Calculated properties

According to r2SCAN+rVV10, a neutral Ge atom on Si's site in clean (001) surface of silicon with 2×1 periodicity (slab model with a 2.36 nm² lateral cell) (remark: this method missed its lab check) has a segregation energy from the ninth atomic layer to the sixth atomic layer (negative if favourable) of 0.00 eV.